Simulation summary

Formula, Symmetry, System, Theory, Remark, Result
PtTi3, "Pm-3n, #223", "substitutional Mg on the Ti site, 1/24 substitution", GGA-PBEsol, -, average DOS within approximately ±0.4 eV of the Fermi level 1.144 states/eV per atom
CuMgPI, "Pmm2, #25", "substitutional Te on the P site, 12.5% Te doping", GGA-PBE, doubtful, average DOS within approximately ±0.4 eV of the Fermi level 0.332 states/eV per atom
Al4W, "P1, #1", -, LDA, doubtful, average DOS within approximately ±0.4 eV of the Fermi level 0.284 states/eV per atom
Hf2Al4C5, "C2/m, #12", -, GGA-PBEsol, -, average DOS within approximately ±0.4 eV of the Fermi level 0.150 states/eV per atom
AlIrRuTi, "P4mm, #99", -, r²SCAN, -, average DOS within approximately ±0.4 eV of the Fermi level 0.403 states/eV per atom; arithmetic mean of the Voigt and Reuss shear moduli 119.0 GPa; aggregate Young's modulus Y (VRH) 306.2 GPa; second-order elastic constant C11 359.8 GPa; second-order elastic constant C12 202.8 GPa; second-order elastic constant C13 145.6 GPa
LaAgSb2, P4/nmm, "neutral Sb vacancy (4-fold site), 32-atom cell", vdW-DF2, doubtful, average DOS within approximately ±0.4 eV of the Fermi level 0.250 states/eV per atom
W3TaS6Te2, "P3m1, #156", -, r2SCAN+D3(BJ), doubtful, average DOS within approximately ±0.4 eV of the Fermi level 0.251 states/eV per atom
Si2CGe, "P3m1, #156", "substitutional P on the C site, 1/9 substitution", RPBE, -, average DOS within approximately ±0.4 eV of the Fermi level 0.226 states/eV per atom
Zr3Se4Te2, "P3m1, #156", -, rVV10, -, average DOS within approximately ±0.4 eV of the Fermi level 0.210 states/eV per atom
Li2AuP, P63/mmc, "Zn substituting for Li, 1 in 16", WC, -, average DOS within approximately ±0.4 eV of the Fermi level 0.126 states/eV per atom
Nb2CS2, -, "substitutional N on the C site in a sheet, 25% N doping", r²SCAN, -, average DOS within approximately ±0.4 eV of the Fermi level 0.245 states/eV per atom
rock salt HfN, "Fm-3m, #225", -, GGA-PBE, -, average DOS within approximately ±0.4 eV of the Fermi level 0.312 states/eV per atom
MgAl3, Cmmm, "neutral Mg vacancy, 32-atom cell", LAK, -, average DOS within approximately ±0.4 eV of the Fermi level 0.357 states/eV per atom
Ba2TiTaO6, P4/mmm, -, r²SCAN, -, average DOS within approximately ±0.4 eV of the Fermi level 0.231 states/eV per atom
WN, "P63mc, #186", "(10-10)-oriented surface, d_slab = 5.1 Å", GGA-PBE, doubtful, average DOS within approximately ±0.4 eV of the Fermi level 0.807 states/eV per atom
RhRu, "R-3m, #166", -, GGA-PBE, -, average DOS within approximately ±0.4 eV of the Fermi level 1.147 states/eV per atom
WTaS2Se2, "P-6m2, #187", "neutral Se self-interstitial, cell size N_atoms = 24", LDA, -, average DOS within approximately ±0.4 eV of the Fermi level 0.155 states/eV per atom
NbSe2, -, nanosheet, rSCAN, doubtful, average DOS within approximately ±0.4 eV of the Fermi level 0.688 states/eV per atom
Al2Ga4N5P, "P3m1, #156", "neutral vacant Ga site (site 3 of 4), cell size N_atoms = 36", r²SCAN, -, average DOS within approximately ±0.4 eV of the Fermi level 0.062 states/eV per atom
1T-PtSe2, P-3m1, "neutral Pt vacancy, 27-atom cell", LDA, -, average DOS within approximately ±0.4 eV of the Fermi level 0.306 states/eV per atom
TiWC2, "R-3m, #166", "neutral vacant Ti site, cell size N_atoms = 28", GGA-PBE, -, average DOS within approximately ±0.4 eV of the Fermi level 0.299 states/eV per atom
MoTaSe4, "P-3m1, #164", "substitutional P on the Se site (site 2 of 4), 1/24 substitution", GGA-PBE, -, average DOS within approximately ±0.4 eV of the Fermi level 0.348 states/eV per atom
ordered Ta1.5Nb0.5WC3, "P-62m, #189", -, GGA-PBE, -, average DOS within approximately ±0.4 eV of the Fermi level 0.611 states/eV per atom
Ti4Co7Ge6, Im-3m, "neutral Co-on-Ti antisite, 34-atom cell", GGA-PBE, -, average DOS within approximately ±0.4 eV of the Fermi level 0.727 states/eV per atom; spin polarization ratio near the Fermi energy -6.32 %; cell spin magnetic moment 2.474 μB; maximum atom-resolved spin moment 1.554 μB